Calculated properties

Task: estimate the r2SCAN result for trigonal CsAlSe₂O₈ (P3̄).
Answer: energy above hull 0.0 meV/atom, cohesive energy 4.18 eV/atom and density 3.86 g/cm³